melt-quenched amorphous hafnium aluminum lanthanum oxynitride (Hf0.77Al0.12La0.11O1.279N0.404) was studied in r2SCAN with HSE06's shift (remark: a learned potential made the glass), where its computed E_g (Tauc) equals 3.94 eV and its n(633 nm) equals 2.232.
Within r2SCAN with HSE06's shift, melt-quenched amorphous silicon yttrium magnesium oxynitride (Si0.82Y0.13Mg0.05O0.846N0.692) (remark: a learned potential made the glass) is found to have a computed E_g (Tauc) of 4.97 eV and a n(633 nm) of 1.813.
melt-quenched amorphous silicon aluminum oxynitride (Si0.89Al0.11O0.993N0.635) was studied in r2SCAN with HSE06's shift (remark: a learned potential made the glass), where its computed E_g (Tauc) equals 5.35 eV and its n(633 nm) equals 1.715.
melt-quenched amorphous Hf0.78Sc0.22O1.89 was studied in r2SCAN with HSE06's shift (remark: a learned potential made the glass), where its computed E_g (Tauc) equals 5.50 eV and its n(633 nm) equals 2.095.
melt-quenched amorphous Al0.42Hf0.3Lu0.28O1.65 was studied in r2SCAN with HSE06's shift (remark: a learned potential made the glass), where its computed E_g (Tauc) equals 5.69 eV and its n(633 nm) equals 1.894.
Within r2SCAN with HSE06's shift, melt-quenched amorphous Hf0.75Lu0.25O1.88 (remark: a learned potential made the glass) is found to have a computed E_g (Tauc) of 5.54 eV and a n(633 nm) of 2.055.
amorphous Si70Zr16Mg14 oxynitride with 69% N was studied in r2SCAN with HSE06's shift (remark: a learned potential made the glass), where its computed E_g (Tauc) equals 3.58 eV and its n(633 nm) equals 2.007.
Within r2SCAN with HSE06's shift, amorphous Zr88Y12 oxynitride with 23% N (remark: a learned potential made the glass) is found to have a computed E_g (Tauc) of 3.51 eV and a n(633 nm) of 2.357.
amorphous Ge24Sb19Se43Te14 was studied in r2SCAN with HSE06's shift (remark: a learned potential made the glass; this method failed a lab check: Tauc gap, between like materials), where its computed E_g (Tauc) equals 1.08 eV.
amorphous Zr78Y22 oxide was studied in r2SCAN with HSE06's shift (remark: a learned potential made the glass), where its computed E_g (Tauc) equals 5.28 eV and its n(633 nm) equals 2.114.
Within r2SCAN with HSE06's shift, melt-quenched amorphous Se0.46S0.29Ge0.25 (remark: a learned potential made the glass; this method failed a lab check: Tauc gap, between like materials) is found to have a computed E_g (Tauc) of 1.92 eV.
Within r2SCAN with HSE06's shift, amorphous Hf38Al29Zr25Lu8 oxide (remark: a learned potential made the glass) is found to have a computed E_g (Tauc) of 5.40 eV and a n(633 nm) of 2.017.
Within r2SCAN with HSE06's shift, melt-quenched amorphous Ta0.56Sc0.44O2.06 (remark: a learned potential made the glass) is found to have a computed E_g (Tauc) of 4.78 eV and a n(633 nm) of 2.122.
melt-quenched amorphous Hf0.38Al0.37Y0.25O1.69 was studied in r2SCAN with HSE06's shift (remark: a learned potential made the glass), where its computed E_g (Tauc) equals 5.71 eV and its n(633 nm) equals 1.937.
Within r2SCAN with HSE06's shift, melt-quenched amorphous Zr0.7La0.22Bi0.08O1.85 (remark: a learned potential made the glass) is found to have a computed E_g (Tauc) of 4.53 eV and a n(633 nm) of 2.189.
Within r2SCAN with HSE06's shift, melt-quenched amorphous Al0.5Bi0.5Ox (remark: a learned potential made the glass) is found to have a computed E_g (Tauc) of 3.55 eV and a n(633 nm) of 2.113.
Within r2SCAN with HSE06's shift, melt-quenched amorphous Te0.54Sb0.4Ge0.06 (remark: a learned potential made the glass; this method failed a lab check: Tauc gap, between like materials) is found to have a computed E_g (Tauc) of 0.744 eV.
Within r2SCAN with HSE06's shift, melt-quenched amorphous Y0.76Zr0.24O1.62 (remark: a learned potential made the glass) is found to have a computed E_g (Tauc) of 5.34 eV and a n(633 nm) of 2.029.
Within r2SCAN with HSE06's shift, amorphous Si42Ti32Ge26 oxide (remark: a learned potential made the glass) is found to have a computed E_g (Tauc) of 4.64 eV and a n(633 nm) of 1.758.
Within r2SCAN with HSE06's shift, melt-quenched amorphous Si0.85Mg0.15O1.85 (remark: a learned potential made the glass) is found to have a computed E_g (Tauc) of 6.90 eV and a n(633 nm) of 1.486.
Within r2SCAN with HSE06's shift, melt-quenched amorphous Si0.79Ca0.21O1.79 (remark: a learned potential made the glass) is found to have a computed E_g (Tauc) of 6.98 eV and a n(633 nm) of 1.531.
melt-quenched amorphous Zr0.35Hf0.34Y0.31O1.85 was studied in r2SCAN with HSE06's shift (remark: a learned potential made the glass), where its computed E_g (Tauc) equals 5.32 eV and its n(633 nm) equals 2.091.
melt-quenched amorphous Al0.66Si0.21Ti0.13O1.67 was studied in r2SCAN with HSE06's shift (remark: a learned potential made the glass), where its computed E_g (Tauc) equals 4.59 eV and its n(633 nm) equals 1.742.
Within r2SCAN with HSE06's shift, melt-quenched amorphous Si0.39Mg0.34Al0.27O1.53 (remark: a learned potential made the glass) is found to have a computed E_g (Tauc) of 5.84 eV and a n(633 nm) of 1.608.
Within r2SCAN with HSE06's shift, amorphous Sn50Si30Ge20 oxide (remark: a learned potential made the glass) is found to have a computed E_g (Tauc) of 3.21 eV and a n(633 nm) of 1.801.
melt-quenched amorphous Ta0.59Ti0.41O2.29 was studied in r2SCAN with HSE06's shift (remark: a learned potential made the glass), where its computed E_g (Tauc) equals 4.29 eV and its n(633 nm) equals 2.224.
melt-quenched amorphous Si0.46Ge0.22Al0.16Zr0.16O1.92 was studied in r2SCAN with HSE06's shift (remark: a learned potential made the glass), where its computed E_g (Tauc) equals 5.80 eV and its n(633 nm) equals 1.621.
melt-quenched amorphous In0.41Ge0.25Ga0.19Sn0.15O1.7 was studied in r2SCAN with HSE06's shift (remark: a learned potential made the glass), where its computed E_g (Tauc) equals 2.58 eV and its n(633 nm) equals 1.980.
melt-quenched amorphous S0.62Sb0.23Ge0.15 was studied in r2SCAN with HSE06's shift (remark: a learned potential made the glass; this method failed a lab check: Tauc gap, between like materials), where its computed E_g (Tauc) equals 2.09 eV.
melt-quenched amorphous Te0.57Si0.43 was studied in r2SCAN with HSE06's shift (remark: a learned potential made the glass; this method failed a lab check: Tauc gap, between like materials), where its computed E_g (Tauc) equals 1.31 eV.
Within r2SCAN with HSE06's shift, melt-quenched amorphous Hf0.55Ta0.25Al0.2O2.02 (remark: a learned potential made the glass) is found to have a computed E_g (Tauc) of 5.06 eV and a n(633 nm) of 2.038.
amorphous Zr57Hf27Ti16 oxide was studied in r2SCAN with HSE06's shift (remark: a learned potential made the glass), where its computed E_g (Tauc) equals 4.37 eV and its n(633 nm) equals 2.177.